Ga3IrO6 [P21/m] by r2SCAN meta-GGA -> formation energy -1.69 eV atom⁻¹
MgLaKTeO<sub>6</sub> [I-4, tetragonal] by r2SCAN meta-GGA -> formation energy -2.40 eV atom⁻¹
GaHgLiGeP<sub>4</sub> [I-4, tetragonal] by r2SCAN+rVV10 -> formation energy -0.20 eV atom⁻¹
Y<sub>3</sub>N<sub>2</sub> [R-3m, rhombohedral] by r2SCAN+rVV10 -> formation energy -1.60 eV atom⁻¹